First-principles data

## Ca12Bi2PSb3O3 [Fmm2]
DFT (PBEsol) results
energy relative to the composition-weighted average of Ca4BiSbO and Ca4PSbO in their I4mm forms: 5.780 meV per atom
orientationally averaged effective hole mass (harmonic average): 0.240 m_0

## Ca12BiP2Sb3O3 [Fmm2]
DFT (r2SCAN) results
remark: doubtful: it includes the strain energy of another functional's geometry
energy relative to the composition-weighted average of Ca4BiSbO and Ca4PSbO in their I4mm forms: 5.095 meV per atom